According to B2GP-PLYP-D3(BJ)//ωB97X-D3(BJ), the gas-phase dissociative ionization e⁻ + iPrOH → (CH3)2COH + H⁺ + 2 e⁻ (parent molecule: isopropanol) (remark: this method's mean absolute error is over its lab check's limit) has a thermochemical threshold energy at 0 K of 17.45 eV.
At the B2GP-PLYP-D3(BJ)//ωB97X-D3(BJ) level, the gas-phase ion-pair formation e⁻ + PFCl2 → PFCl⁺ + Cl⁻ + e⁻ (remark: not checked against measurements) shows a thermochemical threshold energy at 0 K of 8.58 eV.
At the r2SCAN-D4//ωB97X-D3(BJ) level, the gas-phase dissociative ionization e⁻ + ZrCl3(NEtMe) → ZrCl3⁺ + NEtMe + 2 e⁻ (remark: not checked against measurements) shows a thermochemical threshold energy at 0 K of 11.47 eV.
According to B2GP-PLYP-D3(BJ)//ωB97X-D3(BJ), the dissociative attachment of a free electron to IrHF (gas phase, products IrH⁻ and F) (remark: not checked against measurements; a ground state's spin is unsure; spin-contaminated) has a thermochemical threshold energy at 0 K of 2.69 eV.
At the r2SCAN-D4//ωB97X-D3(BJ) level, the gas-phase dissociative electron attachment e⁻ + MoCp(allyl)(CO) → Mo(allyl)(CO) + Cp⁻ (remark: not checked against measurements; a ground state's spin is unsure) shows a thermochemical threshold energy at 0 K of 2.61 eV.
At the PBE0-D3(BJ)//ωB97X-D3(BJ) level, the gas-phase dissociative ionization e⁻ + Ti(NEtMe) → Ti + NEtMe⁺ (rearranged) + 2 e⁻ (remark: not checked against measurements; a ground state's spin is unsure) shows a thermochemical threshold energy at 0 K of 8.36 eV.
At the CCSD(T)//ωB97X-D3(BJ) level, the gas-phase dissociative electron attachment e⁻ + AlCl3(NCMe) → AlCl3⁻ + MeCN (NCMe: acetonitrile) (remark: not checked against measurements) shows a thermochemical threshold energy at 0 K of -0.10 eV.
At the PBE0-D3(BJ)//ωB97X-D3(BJ) level, the gas-phase dissociative electron attachment e⁻ + HfCl3(OEt) → HfCl3⁻ + OEt (remark: not checked against measurements; a structure keeps a stray imaginary mode) shows a thermochemical threshold energy at 0 K of 3.98 eV.
At the PBE0-D3(BJ)//ωB97X-D3(BJ) level, the gas-phase dissociative ionization e⁻ + SeEtF → SeF + C2H5⁺ + 2 e⁻ (remark: not checked against measurements) shows a thermochemical threshold energy at 0 K of 10.82 eV.
At the ωB97M-V//ωB97X-D3(BJ) level, the gas-phase dissociative ionization e⁻ + GaF3(PMe3) → GaF3⁺ + PMe3 + 2 e⁻ (remark: not checked against measurements) shows a thermochemical threshold energy at 0 K of 15.47 eV.
According to ωB97M-V//ωB97X-D3(BJ), the gas-phase dissociative ionization e⁻ + InMe(OSiH3) → InMe + SiH3O⁺ (rearranged) + 2 e⁻ (remark: not checked against measurements) has a thermochemical threshold energy at 0 K of 8.85 eV.
According to PBE0-D3(BJ)//ωB97X-D3(BJ), the gas-phase dissociative electron attachment e⁻ + MoOClI → MoOI + Cl⁻ (remark: not checked against measurements) has a thermochemical threshold energy at 0 K of 0.90 eV.
At the PBE0-D3(BJ)//ωB97X-D3(BJ) level, the gas-phase dissociative electron attachment e⁻ + 4-MeC6H4NH2 → C7H8N (SMILES Cc1ccc([NH])cc1) + H⁻ (parent molecule: 4-methylaniline) (remark: not checked against measurements) shows a thermochemical threshold energy at 0 K of 3.13 eV.
According to ωB97M-V//ωB97X-D3(BJ), the gas-phase EI fragmentation MnOBr₂ + e⁻ → [MnOBr]⁺ (rearrangement ion) + Br + 2e⁻ (remark: not checked against measurements) has a thermochemical threshold energy at 0 K of 11.51 eV.
According to ωB97M-V//ωB97X-D3(BJ), the electron-induced cleavage of a free ZrF₃(NH₂) molecule into neutral ZrF₃, the NH₂⁺ fragment ion and 2 outgoing electrons (remark: not checked against measurements) has a thermochemical threshold energy at 0 K of 15.47 eV.
At the B2GP-PLYP-D3(BJ)//ωB97X-D3(BJ) level, the gas-phase dissociative electron attachment e⁻ + In(EtCp)Me2 → InMe2 + EtCp⁻ (remark: not checked against measurements) shows a thermochemical threshold energy at 0 K of 0.94 eV.
According to CCSD(T)//ωB97X-D3(BJ), the gas-phase dissociative electron attachment e⁻ + InCl(OiPr) → In(OiPr)⁻ + Cl (remark: not checked against measurements) has a thermochemical threshold energy at 0 K of 1.75 eV.
According to B2GP-PLYP-D3(BJ)//ωB97X-D3(BJ), the electron-induced cleavage of a free Ir(CO)(NO) molecule into neutral Ir(NO), the CO⁺ fragment ion and 2 outgoing electrons (remark: not checked against measurements) has a thermochemical threshold energy at 0 K of 16.56 eV.
At the ωB97M-V//ωB97X-D3(BJ) level, the electron-attachment-induced cleavage of vapor-phase SiHBr into neutral SiH and the atomic bromine anion (remark: not checked against measurements) shows a thermochemical threshold energy at 0 K of 0.52 eV.
According to CCSD(T)//ωB97X-D3(BJ), the gas-phase dissociative ionization e⁻ + SiMe2 → SiMe⁺ + CH3 + 2 e⁻ (remark: not checked against measurements) has a thermochemical threshold energy at 0 K of 10.15 eV.
At the PBE0-D3(BJ)//ωB97X-D3(BJ) level, the gas-phase ion-pair formation e⁻ + SbH2(iPr) → SbH2⁻ + iPr⁺ + e⁻ (remark: not checked against measurements) shows a thermochemical threshold energy at 0 K of 8.11 eV.
At the PBE0-D3(BJ)//ωB97X-D3(BJ) level, the gas-phase dissociative electron attachment e⁻ + InH(NEtMe) → In(NEtMe)⁻ + H (remark: not checked against measurements) shows a thermochemical threshold energy at 0 K of 0.85 eV.
According to ωB97M-V//ωB97X-D3(BJ), the gas-phase dissociative ionization e⁻ + SiH3(OMe) → SiH3 + OCH3⁺ (rearranged) + 2 e⁻ (remark: not checked against measurements) has a thermochemical threshold energy at 0 K of 11.86 eV.
According to r2SCAN-D4//ωB97X-D3(BJ), electron-impact cracking of IrCl(CO) gas to IrCl⁺ + CO + 2e⁻ (remark: not checked against measurements) has a thermochemical threshold energy at 0 K of 12.00 eV.